Calculated properties

HSE06 hybrid DFT gives a Cr substitutional on Si in high-temperature BaO3Si (1 in every 8 substituted) a unit-cell edge length a of 4.571 angstrom, a lattice constant b of 5.633 angstrom, a length of lattice vector c of 12.64 angstrom, a mean distance between the dopant and its 4 nearest neighbours of 1.764 angstrom and a change in average atomic volume of 0.562 %.